With HSE06, we obtain for a neutral Ti interstitial in Ti2Ge [P4/nmm] (24-atom cell, Ti-rich) (remark: doubtful: it includes the strain energy of another functional's geometry) an E_f of 3.3 eV. Calculations on Sc2In2GaN5 [R-3m] with HSE06 yield a calculated largest Eg near the Fermi energy of 2.815 eV and a calculated HOMO-LUMO gap of 2.815 eV. With GGA-PBEsol, we obtain for Al2Ga3N2As3(11-20) [R3m] (thickness t = 7.3 Å) an ionization energy of 5.1 eV. With HSE12, we obtain for P substituting for Si (next to 4 Si) in GeSi2 [P63/mmc] (1 in 24) a calculated largest Eg near the Fermi energy of 0.412 eV, a calculated HOMO-LUMO gap of 0.000 eV, a net spin magnetic moment per cell of 1 Bohr magnetons and a maximum site-projected spin moment of 0.040 Bohr magnetons. With LDA, we obtain for Ag3Zr4(1 0 0) [I4/mmm] (thickness t = 6.7 Å) a WF of 3.2 eV. Calculations on Hf3S2SeTe3 [P31m] with r2SCAN+D3(BJ) yield a cell volume per atom of 27 Å³/atom. With SCAN+rVV10, we obtain for Sn3FeCa(1 0 0) [I4mm] (thickness t = 9.4 Å) (remark: doubtful: the cells may differ in a second way, such as a distortion that only some of them made, so their differences needn't come from the stated change) a maximum site-projected spin moment of 2.264 Bohr magnetons. Calculations on a neutral Co-on-Sn antisite (11-fold site) in Co5Ga3Sn2 [P21/m] (40-atom cell, from the pure elements) with r²SCAN (remark: doubtful: the cells may be in different spin or electronic states, so their differences needn't come from the stated change) yield an E_f of -0.9 eV.